First-principles data

| Compound | Symmetry | Case | Method | Remark | Result |
|---|---|---|---|---|---|
| BaZnHgGa2 | Imm2 | - | HSE12s | - | atomic volume 24 Å³/atom |
| TaNi3 | Pm-3m | - | PBEsol | - | C44 3.31 GPa; ν_VRH 0.481 |
| AgAlO2 | P63/mmc | +3.6% shear strain between [11-20] and [1-100] | r²SCAN | - | conduction-band effective mass 0.52 m₀ |
| rhombohedral double perovskite Ba2BiSbO6 | - | +1% biaxial strain in the (0001) plane, other dimensions held | PBEsol | - | calculated electronic band gap 1.8 eV |
| C18H10Cl2O2S2 | P-1 | at 3 GPa | rVV10 | doubtful | directionally averaged hole effective mass (harmonic mean) 3.017 m₀ |
| C2F4 | P21/c | at 4 GPa | HSE06+D3 | - | calculated E_g^dir 6.912 eV |
| W2Ni2AgAu | Imma | - | MACE-MPA-0 (machine-learned potential) | without LO-TO splitting | highest-frequency Γ mode without LO–TO splitting 210 1/cm |
| Mg2CoZn3 | R-3m | - | r²SCAN | - | formation energy per atom -0.1 eV per atom |
| CuAl2O4 spinel | - | -1% uniaxial strain along [001] | r²SCAN+SOC | - | magnetic moment 0.1 μB/atom |
| Mo2TiCrN4 | Imma | - | HSE06 | doubtful | maximum spin magnetic moment on a single atom 2.755 Bohr magnetons |
| Hg3Zn3Se5Te | P3m1 | - | r²SCAN | - | lowest zone-center optical phonon frequency (negative if imaginary) 15.30 1/cm |
| Cu6MgGe | P4/mmm | - | r²SCAN | - | atomic volume 13 Å³/atom |
| ordered W1.5Mo1.5Pt | P-4m2 | +2.4% biaxial strain in the (001) plane | HSE06 | - | calculated electronic band gap 0.0 eV |
| SrPbZr3O8 | Cm | - | PBEsol | - | formation energy per atom -3.0 eV per atom |
| epsilon-In2S3 | - | +0.75% uniaxial strain along [0001] | PET-OMat-S (machine-learned potential) | - | energy difference ΔE with respect to the unstrained lattice 0.300 meV atom⁻¹; σ (uniaxial, tension positive) 0.570 GPa |
| CB4Cl6O | R3m | +4.5% shear strain between [0001] and [11-20] | r²SCAN | doubtful: the result may have an error that comes from the set-up or the analysis | conduction-band effective mass 3.07 m₀ |